First-principles data

Calculations on As_Ge (next to 2 Si and 2 Sn) in SnSi₃Ge₄ [Pmm2] (12.5% As) with DFT (r2SCAN) yield a lattice constant a of 3.980 Å, a lattice constant b of 8.225 Å, a lattice constant c of 5.627 Å, a mean distance from the doped site to its 4 nearest neighbours of 2.558 Å and a change in volume per atom of 0.416 %.

Calculations on Al_Zn (next to 1 S and 3 Se) in Zn₂SSe [P6₃mc] (1 in 16) with DFT (r2SCAN) yield a lattice constant a of 3.925 Å, a lattice constant c of 12.79 Å, a mean distance from the doped site to its 4 nearest neighbours of 2.377 Å and a change in volume per atom of 1.054 %.

With DFT-PBEsol, we obtain for Ge substituting for As in LiBeAs [P4/nmm] (1 in 8) a lattice constant a of 3.698 Å, a lattice constant c of 6.273 Å, a mean distance from the doped site to its 4 nearest neighbours of 2.344 Å and a change in volume per atom of -0.146 %.

Calculations on W_Ta (next to 6 C) in TaMoCN [P3m1] (1 in 8) with DFT-PBE yield a lattice constant a of 2.939 Å, a lattice constant c of 11.48 Å, a mean distance from the doped site to its 6 nearest neighbours of 2.241 Å and a change in volume per atom of -0.607 %.